compound & space group & theory & shear modulus (Hill average) [GPa] & Young's modulus (Hill average) [GPa] & elastic constant C11 [GPa] & elastic constant C12 [GPa] & elastic constant C13 [GPa] & elastic constant C33 [GPa] \\
\hline
Mn$_{3}$Pb & P6$_{3}$/mmc & PET-OMat-S (machine-learned potential) & 63.01 & 167.6 & 204.0 & 119.4 & 119.8 & 424.2 \\